Simulation summary

| Compound | Symmetry | System | Theory | Remark | Result |
|---|---|---|---|---|---|
| (2×1)-reconstructed silicon (100) surface with one fluorine atom bonded to each dimer atom | - | recoil ejection of F from the surface, kick 25° from the outward normal at a random open azimuth to the F atom, which has 1 F-Si bond to the surface and is outermost, 1.18 nm² cell at 0 K, one trajectory after a recoil of 7.344 eV | r2SCAN molecular dynamics | - | ΔE_pot(t = 7.65 fs) 1.81 eV; ΔE_pot(t = 15.52 fs) 3.42 eV; ΔE_pot(t = 27.09 fs) 4.75 eV; ΔE_pot(t = 44.11 fs) 5.73 eV |
| amorphous InGaZnO4 of low density (5.53 g/cm³) | - | O atom (bonded to 2 Ga and 2 Zn at 1.91 to 2.16 Å), defect-free, quenched sample 4 | DFT (r2SCAN) | such values missed their lab check; a learned potential made the glass | ¹⁷O quadrupole coupling constant (C_Q) 3.69 MHz; EFG asymmetry parameter η 0.70 |
| the gas-phase dissociation SiF2(SMe)⁻ → SiF(SMe)⁻ + F | - | - | ωB97M-V//ωB97X-D3(BJ) | not checked against measurements | fragmentation energy at 0 K 6.36 eV |
| Ru(PF3)4/Ru(0001) adsorption system | - | - | RPBE//rev-vdW-DF2 | the same calculation in rev-vdW-DF2 missed its lab check; some starts fell apart, so it may be short-lived | E_form using solid Ru and HF, PH3 and H2 gases as references -5.17 eV |
| α-quartz SiO2(0001) with 9.7 geminal silanols per nm² | - | etch step (*O)2Si(OH)2 + HF(g) + HF(g) → (*O)SiF(OH)2 + *OH + HF(g) (HF breaking the Si-O back bond, with a second HF as the proton's relay), 1.44 nm² cell | r2SCAN+rVV10 | the saddle covers only a later part of the step | interatomic Si-F distance in the activated complex (bond made by the reaction) 1.67 Å; interatomic F-H distance in the activated complex (bond made by the reaction) 0.95 Å; interatomic O-H distance in the activated complex (bond made by the reaction) 0.99 Å; r‡(F-H), shorter of two cleaved bonds 1.57 Å; F–H distance at the saddle point, longer of two bonds broken by the reaction 3.14 Å; Si-O separation at the saddle point (bond broken in the reaction) 2.16 Å |
| bare Cu(100) surface | - | reaction aniline → NHPh* + H* (by N-H scission), 1.01 nm² cell | r2SCAN+rVV10 | this method missed its lab check on barriers | Ea from the adsorbed state 1.20 eV; energy of the transition state with respect to the separated reactants -0.23 eV |
| β-Si3N4 | - | P_N, on the N site with 3 Si neighbours at a mean 1.74 Å, net spin 1 μB at charge -1 and 0 μB at charge -2, in a metastable form at charge -2 | DD-r2SCAN | one charge is never the lowest (negative U) | ΔQ (-1/-2) 2.50 amu^½ Å; largest atomic displacement between the -1 and -2 charge states 0.25 Å |
| Rh(C2H4)(PF3)2 on Al/Rh-terminated RhAl(110) | - | - | rev-vdW-DF2 | - | net charge of the adsorbed species by Bader analysis -0.85 e; adsorption-induced work function shift Δφ for a surface area of 1.77 nm² per adsorbate 0.03 eV; wavenumber of the stiffest harmonic adsorbate mode 3132 1/cm |
| pristine Mo(110) | - | surface Mo atom (bonded to 10 Mo, and to N of the adsorbate; 0.1 Å above the adsorbate-free surface's top heavy atom; one of 4 alike) beside the adsorbed product of the step N2H4 → NH2* + NH2* (N2H4 dissociates at its N-N bond), coverage 0.89 per nm² | r2SCAN+rVV10 | the product may have lower forms | shortest Mo–Mo bond 2.63 Å; upper end of the Mo–Mo bond-length range 3.21 Å; substrate–adsorbate bond distance d(Mo–N) 2.18 Å |
| polar o-HfO2 co-doped on the cation sublattice with In (12.5%) and Nb (12.5%) | - | stress-free, one quasi-random Hf24In4Nb4O64 cell, uniform polarization reversal through the tetragonal structure | r2SCAN+rVV10 | not checked against measurements; the tetragonal structure is no minimum here, so the path may pass by others | energy barrier to polarisation reversal, ΔEb 66.2 meV per formula unit; end-point energy difference of the switching path (final minus initial) at fixed dopant arrangement -0.3 meV per formula unit; spontaneous polarization Ps (half the switched charge along c) 53.9 μC/cm² |
| baddeleyite-type HfO2 | - | Na_Hf, charge -3, no free-carrier scattering, 1e20 defects/cm³ | PBEsol (partly with r2SCAN force constants) + T-matrix and Boltzmann transport | the same calculation in r2SCAN missed its lab check on dopants that give free carriers; the defect's scattering is probably a little low; the host's anharmonic force constants fit less well than usual | average defect scattering rate of 1.5 THz phonons from the force-constant difference alone 9.8 ns⁻¹; average defect scattering rate of 2 THz phonons from the force-constant difference alone 67 ns⁻¹; average defect scattering rate of 3 THz phonons from the force-constant difference alone 120 ns⁻¹; average defect scattering rate of 4 THz phonons from the force-constant difference alone 87 ns⁻¹; average defect scattering rate of 6 THz phonons from the force-constant difference alone 110 ns⁻¹; average defect scattering rate of 8 THz phonons from the force-constant difference alone 100 ns⁻¹ |
| Si22C22O33H66 model of organosilicate glass (SiCOH) with a methyl-to-silicon ratio of 1 | - | reaction Si-O + H2O → Si-OH + H-O of one molecule with one Si-O bond, at one 1.62 Å bond picked for a low transition state, with the attacked Si bonded to 3 O and 1 C, and the leaving O to 2 Si at an angle of 152° to the bond, at the transition state | r2SCAN+rVV10 | the glass is a bond-switching model | partial-Hessian imaginary frequency (remaining host atoms fixed) 545 1/cm; Si(attacked)–O(leaving) distance 2.02 Å; interatomic distance from the attacked Si center to the O of the reacting molecule 1.77 Å; separation between the incoming molecule's O and the transferred H 1.09 Å; distance between the leaving-group oxygen and the transferring hydrogen 1.34 Å |
| gas-phase dissociative electron attachment e⁻ + BCl3(NHMe2) → BCl2(NHMe2) + Cl⁻ | - | - | B2GP-PLYP-D3(BJ)//ωB97X-D3(BJ) | not checked against measurements | 0 K thermochemical threshold energy 1.40 eV |
| wurtzite GaN | P6_3mc | W_Ga, charge +3, no free-carrier scattering, averaged over directions | r2SCAN + T-matrix and Boltzmann transport | this method missed its lab check on dopants that give free carriers; the defect's scattering is probably a little low | threshold defect concentration (10% decrease in lattice thermal conductivity κ_lat, 300 K) 3e+18 cm⁻³; threshold defect concentration (50% decrease in lattice thermal conductivity κ_lat, 300 K) 4.5e+19 cm⁻³ |
| protolytic equilibrium [NbO(H3SiO4)(OH)2(H2O)2] ⇌ [NbO(H3SiO4)(OH)3(H2O)]⁻ + H⁺ in aqueous medium | - | ligand, in any protonation state: silicate | DLPNO-CCSD(T)/CBS//B3LYP-D4 plus ωB97M-V/SMD solvation with no outer waters and a literature proton hydration energy | the same calculation in ωB97M-V/SMD missed its lab check; the method's mean absolute error on like measurements is 4.4 log units | acid ionization constant (pK_a) at 25 °C 7.4 |
| α-AlF3(01-12) at its fivefold site | - | reaction Al* + 3 F* + Hacac(g) → Al vacancy + AlF2(acac)(g) + HF(g) at a top Al atom (originally bonded to 5 F), 1.92 nm² cell | ωB97M-V//r2SCAN+rVV10 | r2SCAN+rVV10 missed its lab check on which materials etch | overall reaction energy per atom removed 4.25 eV |